First-principles data

| compound | space group | functional | remark | result | observed |
|---|---|---|---|---|---|
| SrMnSbO6 | P312 | r2SCAN+U | - | volume 13.7 Å³ per atom | - |
| La3N4Y | Pm-3m | HSE06 | - | calculated band gap 0.64 eV | - |
| Ba5InZn5 | P-6m2 | r2SCAN | - | states at the Fermi level per eV per atom of its element (Ba 5d) 0.72; states at the Fermi level per eV per atom of its element (Zn 3d) 0.007; states at the Fermi level per eV per atom of its element (In 5s) 0.012; states at the Fermi level per eV per atom of its element (In 5p) 1.28 | - |
| LiSeH·H2O | C2/m | r2SCAN+rVV10 | - | volume 12.6 Å³ per atom | - |
| As2HLiSr3 | Pnma | r2SCAN | - | volume 24.3 Å³ per atom | - |
| Mn6SmSn6 | P6/mmm | r2SCAN | 4f levels left out | states at Fermi level with spin-orbit coupling 0.55 per eV per atom | - |
| Pd5Si | C2/m | r2SCAN | - | mean interband ε2 from 800 to 2500 nm 49 | - |
| Ge2Ni5Sr | Immm | r2SCAN | - | elastic constant (C11) 167 GPa; elastic constant (C12) 84.9 GPa; elastic constant (C13) 86.0 GPa; elastic constant (C22) 242 GPa; elastic constant (C23) 63.3 GPa; elastic constant (C33) 199 GPa | - |
| Fe3O8Si2 | P2_1/c | r2SCAN+U | - | shear modulus 68.3 GPa; Young's modulus 175 GPa; Poisson ratio 0.28; density 4.08 g/cm³; hydrostatic bulk modulus 125 GPa; universal anisotropy index 0.41 | density = 3.967 g/cm³ (laihunite, directly measured, natural mineral) |
| Ba5PtSb2 | Pnma | r2SCAN+rVV10 | - | calculated band gap 0.00 eV | - |
| Ge4Ni3Y2 | Cmce | r2SCAN | - | states at the Fermi level 0.51 per eV per atom | - |
| La6O12Ta | R-3 | r2SCAN | - | field gradient Vzz (La) -12.0 ×10²¹ V/m²; field gradient's asymmetry (La) 0.86; quadrupole coupling size (La) 59.7 MHz; highest NQR line (La) 11.8 MHz; field gradient Vzz (Ta) 21.7 ×10²¹ V/m²; field gradient's asymmetry (Ta) 0.00 | - |
| H4K3Pd2 | Cmcm | r2SCAN | - | nearest neighbours (Pd–H) 1.79 Å; nearest neighbours (K–H) 2.74 Å | - |
| NaCu2PSe4 | I-42m | r2SCAN | - | hole mass (in the ab plane) 1.1 m_e; hole mass (along c) 0.61 m_e | - |
| Ca2P3Pt7V | I-4m2 | r2SCAN | - | mean Bader charge (Ca) 1.44 e; mean Bader charge (V) 1.40 e; mean Bader charge (Pt) -0.56 e; mean Bader charge (P) -0.13 e | - |
| NpPaRb2Se4 | P2/m | r2SCAN+rVV10 | - | electrons per atom (filled shells, Np 5f) 4.2; band centre from the Fermi level (filled shells, Np 5f) -1.37 eV; electrons per atom (filled shells, Se 4p) 4.7; band centre from the Fermi level (filled shells, Se 4p) -3.75 eV | - |
| Ag2Te3 | R-3m | r2SCAN+rVV10 | - | mean Bader basin volume (Ag) 19.5 Å³; mean Bader basin volume (Te) 29.4 Å³ | - |
| Pd3S2 | R32 | r2SCAN | - | electrons per atom (filled shells, Pd 4d) 9.1; band centre from the Fermi level (filled shells, Pd 4d) -3.12 eV; electrons per atom (filled shells, S 3p) 4.4; band centre from the Fermi level (filled shells, S 3p) -4.89 eV | - |
| C8H22MnSi2 | P-1 | r2SCAN | - | mean field temperature 916 K; Curie Weiss temperature -906 K; magnon bandwidth 100 meV; fastest magnon speed 42 km/s; slowest magnon speed 0.10 km/s | - |
| B2CoRu5Zr2 | P4/mbm | r2SCAN | - | resistivity times mean free path along worst axis 25.4 ×10⁻¹⁶ Ω m²; spin polarisation of current 30 % | - |
| NpO6Pb2Pt | C2/m | r2SCAN | - | electron effective mass 2.20 electron masses | - |
| N8ORaSi6 | Imm2 | r2SCAN shifted to the HSE06 gap | - | onset of direct absorption at 1 per μm 5.97 eV; calculated onset above band gap 0.29 eV; onset of direct absorption at 10 per μm 6.24 eV; direct absorption at 589 nm 0.00 per μm; efficiency of an ideal solar cell 0.5 μm thick by direct absorption 0.0 % | - |
| Ag6AuSb | P-1 | r2SCAN | - | electrons per atom (filled shells, Ag 4d) 9.9; band centre from the Fermi level (filled shells, Ag 4d) -4.77 eV; electrons per atom (filled shells, Au 5d) 9.8; band centre from the Fermi level (filled shells, Au 5d) -3.95 eV; electrons per atom (filled shells, Sb 5s) 1.8; band centre from the Fermi level (filled shells, Sb 5s) -9.41 eV | - |
| C20H28MnNa2O26 | C2/m | r2SCAN+U+rVV10 shifted to the HSE06 gap | - | calculated onset above band gap 1.65 eV; onset of direct absorption at 10 per μm 4.48 eV; direct absorption at 589 nm 0.00 per μm; efficiency of an ideal solar cell 0.5 μm thick by direct absorption 1.6 % | - |
| Bi2ScCrO6 | P21/c | r2SCAN+U | - | Neel temperature 4.3 K; mean field temperature 6.9 K; Curie Weiss temperature -8.0 K; magnon bandwidth 1.8 meV; fastest magnon speed 0.81 km/s | - |
| Na3CoGa3O8 | R-3m | r2SCAN+U | - | electron effective mass 1.20 electron masses | - |
| Ti2MoFe5B2 | P4/mbm | r2SCAN | - | magnetic moment 0.00 μB per atom | - |
| Fr2O3Se | P-3m1 | r2SCAN+rVV10 shifted to the HSE06 gap | - | refractive index at 589 nm (across c) 1.79; refractive index at 589 nm (along c) 1.72 | - |
| CaGa6Pd | P4/mmm | r2SCAN | - | resistivity times mean free path along worst axis 28.8 ×10⁻¹⁶ Ω m² | - |
| Co4Sc5Sn | P4/mmm | r2SCAN | - | unscreened plasma energy of free electrons 3.77 eV; least unscreened plasma energy over polarisations 2.30 eV; lowest plasmon 13.83 eV; sunlight absorbed by an opaque piece 48 %; daylight through a 10 nm film 22 %; width of hyperbolic range 0.00 eV | - |
| Ba2CaH6O16P4 | P2_1/c | r2SCAN | - | nearest neighbours (H–O) 1.00 Å; nearest neighbours (P–O) 1.51 Å; nearest neighbours (Ca–O) 2.29 Å; nearest neighbours (Ba–O) 2.68 Å | - |
| C6H9NO4 | P212121 | r2SCAN+rVV10 | - | nearest neighbours (H–O) 0.98 Å; nearest neighbours (H–N) 1.02 Å; nearest neighbours (C–H) 1.09 Å; nearest neighbours (C–O) 1.24 Å | - |